Q: What does PBE give for the (010) surface of CoNiGe2 [Pmn21] (15.8 Å film) (remark: doubtful: it includes the strain energy of another functional's geometry)?
A: The E_surf is 2.07 J m-2.

Task: estimate the LDA result for Ga4PAs2Sb [Pmm2] (remark: doubtful: the gap is so narrow that the bands may be inverted).
Answer: hole effective mass mh* harmonically averaged over directions 0.067 m₀